We ran HSE06 on NbPt3 (space group Pm-3m, cubic) (remark: without LO-TO splitting) and found that its highest Γ-point phonon frequency is 165 cm-1. We ran LDA (VWN) on TiTaCu2 (space group Pmmm, orthorhombic) and found that its D(E) averaged from about 0.2 eV below to about 0.2 eV above EF is 0.934 states/eV per atom and its average Fermi velocity is 4.014 10⁵ m/s. When BaMoBiO6 (space group P312, trigonal) (on the lattice of BaMoSbO6) is calculated with PBEsol (remark: without LO-TO splitting), the highest Γ-point phonon frequency is 715 cm-1. We ran MS0 on HfPtAl (space group P63/mmc, hexagonal) and found that its cell volume per atom is 17 A^3/atom.